formula & symmetry & case & theory & remark & result \\
\hline
BaSbO3 & Fm-3m, no. 225 & - & r2SCAN meta-GGA & - & ΔE_f -2.20 eV/atom \\
beta-magnesium sulfate & - & - & r2SCAN meta-GGA & - & calculated E_g 6.67 eV \\
CrAlGe & Fdd2, no. 43 & hydrogen interstitial defect & r2SCAN meta-GGA & - & interstitial hydrogen binding energy -0.40 eV; excess volume of the cell with one added H atom over the pristine cell -5.1 Å^3; M_tot(host cell + one H atom) − M_tot(host cell) 2.96 μ_B \\
BaSi2O5 (barium disilicate) & Pmn21, no. 31 & - & r²SCAN+rVV10 & - & total magnetic moment per atom 0.00 μB/atom \\
YPdPb & F-43m, no. 216 & (100) face & r²SCAN+rVV10 & - & work function Φ 4.09 eV \\
cancrinite-type AlPO4 at 3.6 bar and 360 K & - & 10% CF4 in N2, desorption at 0.02 bar & our DFT code (PBE-D4) & - & cyclic adsorption capacity 0.508 mmol/g \\
ZnTe, doped with 10^16.9 cm⁻³ As, grown at 600 °C with anion share 0.5 & - & - & VASP (PBEsol with hybrid band edges) & in holes, at the solubility limit & doping limit in cm⁻³ (log10) 17.93 \\
MgTeO4 & Pnc2 & - & r²SCAN+rVV10 & - & mean atomic volume 10.9 Å³/atom \\